Computed values

Q: What does r²SCAN+rVV10 give for a (10-11)-oriented Co2AgSn4 surface in #166 (7.1 Å thick layer)?
A: The mean density of states in a window of roughly ±0.2 eV centred on EF is 0.631 states/eV per atom.

Task: estimate the PET-MAD-S 1.6 (machine-learned potential) result for a (11-20)-oriented InAlPSb surface in #156 (8.5 Å thick layer).
Answer: γ_surf 0.5 J/m2